Calculated properties

| Crystal | Symmetry | Method | Remark | Highest optical phonon frequency at Γ [1/cm] |
|---|---|---|---|---|
| Zr2WTa3 | R-3m | PET-OMat-S (machine-learned potential) | without LO-TO splitting | 227 |